{"formula": "shorted FeCAP made of (001)-oriented Pca21 HfO2 and (111)-oriented, carbon-terminated TiC electrodes", "case": "8 cation planes thick, rock-salt TiC strained to fit the film, single domain, polarization counted from cubic fluorite", "xc": "r2SCAN+rVV10", "remark": "not checked against measurements; an electrode reconstructed; an interface reacted", "out-of-plane polarization at the film center normalized to the bulk value [%]": 121}
{"formula": "a shorted capacitor of wurtzite Zn0.67Mg0.33O (0001) between Ti-ended TiB2(0001) electrodes", "case": "8 cation planes thick, ordered alloy with zigzag chains of the rarer cation, AlB2-type TiB2 strained to fit the film, single domain", "xc": "r2SCAN+rVV10", "remark": "not checked against measurements; the electrode is strained by up to 7.3%; an interface reacted; carriers spilled into the film in r2SCAN+rVV10, so barriers and fields reflect a pinned band edge, not the interface", "out-of-plane polarization at the film center normalized to the bulk value [%]": 105}
{"formula": "a shorted capacitor of wurtzite Al0.67Sc0.33N (0001) between Ti-ended TiN(111) electrodes", "case": "8 cation planes thick, ordered alloy with zigzag chains of the rarer cation, rock-salt TiN strained to fit the film, abrupt single-domain model, with Al in place of all the outermost cations at its top interface, polarized toward the top interface", "xc": "r2SCAN+rVV10", "remark": "not checked against measurements; the electrode is strained by up to 5.6%", "out-of-plane polarization at the film center normalized to the bulk value [%]": 105}
{"formula": "shorted capacitor of polar (Pca21) Hf0.5Zr0.5O2 (001) on Ti-ended TiN(111) and under Ta-ended TaN(111)", "case": "8 cation planes thick, ordered alloy, rock-salt TiN and rock-salt TaN strained to fit the film, abrupt single-domain model, polarization counted from cubic fluorite, polarized toward the top interface", "xc": "r2SCAN+rVV10", "remark": "not checked against measurements", "out-of-plane polarization at the film center normalized to the bulk value [%]": 113}